When CsCl-type RuTi (+1.2% uniaxial strain along [110]) is calculated with PBE, the mass density is 8.427 g/cm³, the average distance from each atom to its closest neighbor is 2.656 Å, the shortest Ru nearest-neighbour distance is 2.656 Å, the longest Ru bond length in the first coordination shell is 2.687 Å and the average transverse strain is -0.355 %.
When CoFe$_2$Ni [P4/mmm, tetragonal] (+1% biaxial strain in the (001) plane) is calculated with LDA, the lattice parameter along the a axis is 2.438 Å, the cell length c is 6.818 Å, the mass density is 9.399 g/cm³, the average distance from each atom to its closest neighbor is 2.409 Å, the shortest Co nearest-neighbour distance is 2.399 Å and the longest Co bond length in the first coordination shell is 2.438 Å.
When barium manganite (BaMnO$_3$) [R3m, rhombohedral] is calculated with r²SCAN, the magnetization M is 0.20 Bohr magnetons per atom.
When AlAs$_6$Ga$_7$P$_2$ [R3, rhombohedral] is calculated with PET-OMat-S+D3(BJ) (machine-learned potential), the E$_{form}$ is -0.22 eV atom⁻¹.